1. a Ga dangling bond (backed by three N) with added F near the interface of SiO2 on the polar faces of Al0.25Ga0.75N, 0.5 Å into the Al0.25Ga0.75N from interface 1, the metal face, (0001), of Al0.25Ga0.75N against SiO2: r2SCAN (remark: one site in one model; the site was built around H, so may be tight; a lower structure may be missing; the passivant doesn't stay bonded at the defect; the defect moves or rebonds away from this site; not checked against measurements) binding energy (positive if bound) relative to interstitial F 4.8 Å into the Al0.25Ga0.75N (Fermi level at the VBM of Al0.25Ga0.75N) 4.11 eV